{"compound": "Ta", "space_group": "Im-3m", "system": "B–vacancy complex, equilibrated vacancies, P_B2H6 = P_H2 = 1 bar, provided no compound phase forms", "method": "RPBE on rescaled r²SCAN geometries", "remark": "not checked against measurements; beyond the dilute limit, so only a formal value", "base-10 logarithm of the solid solubility of boron at 800 °C in atoms per matrix atom": -1.1}
{"compound": "AlTa2C", "space_group": "P6_3/mmc", "system": "interstitial B (B_i), B on the C site with the host atom pushed off it, p(B2H6) = p(H2) = 1 bar, assuming no compound formation", "method": "r²SCAN+rVV10 on rescaled r²SCAN geometries", "remark": "not checked against measurements; the lowest interstitial has a host atom off its site, which may take a high barrier to reach; in the undisturbed crystal it would dissolve less, bind to vacancies more strongly and perhaps move faster", "base-10 logarithm of the solid solubility of boron at 100 °C in atoms per matrix atom": -5.8}
{"compound": "HfC", "space_group": "Fm-3m", "system": "interstitial B (B_i), B2H6/H2 atmosphere at 1 bar per gas, in the absence of compound formation", "method": "RPBE on rescaled r²SCAN geometries", "remark": "not checked against measurements", "base-10 logarithm of the solid solubility of boron at 100 °C in atoms per matrix atom": -31.7, "base-10 logarithm of the solid solubility of boron at 400 °C in atoms per matrix atom": -15.1, "base-10 logarithm of the solid solubility of boron at 800 °C in atoms per matrix atom": -7.3}
{"compound": "AlTi2N", "space_group": "P6_3/mmc", "system": "interstitial B (B_i), B2H6/H2 atmosphere at 1 bar per gas, in the absence of compound formation", "method": "r²SCAN", "remark": "not checked against measurements", "base-10 logarithm of the solid solubility of boron at 100 °C in atoms per matrix atom": -4.7}
{"compound": "MoP", "space_group": "P-6m2", "system": "interstitial B (B_i), B2H6/H2 atmosphere at 1 bar per gas, in the absence of compound formation", "method": "PBEsol on rescaled r²SCAN geometries", "remark": "not checked against measurements", "base-10 logarithm of the solid solubility of boron at 100 °C in atoms per matrix atom": -24.2, "base-10 logarithm of the solid solubility of boron at 400 °C in atoms per matrix atom": -11.2, "base-10 logarithm of the solid solubility of boron at 800 °C in atoms per matrix atom": -5.0}